Calculated properties

r2SCAN+U run on CuFeRu2O6 (space group C2/m) finished: calculated density = 6.23 g/cm3, energy relative to the most stable decomposition products = 57 meV/atom
r2SCAN meta-GGA run on La3Ni4 (space group Cmcm) finished: G = 20 GPa, E-modulus = 56 GPa